First-principles data

Q: What does r2SCAN+rVV10 with HSE06 band edges + a polaron self-interaction correction give for a K atom occupying an Al lattice site (K_Al) in ordered In0.75Al0.25As (#215) (ordered structure, atoms exchanged with the bulk elements) (remark: not converged with the cell's size; not checked against measurements)?
A: The formation energy (EF = Eg/2) is 2.84 eV and the lowest-formation-energy charge state at midgap is -1 e.